formula  symmetry  theory  enthalpy of formation [eV/atom]
Al8 Ca3 La1  R3m  r²SCAN+SOC  -0.4
Ni1 Pt3 Ta1  C2/c  r²SCAN+rVV10  -0.5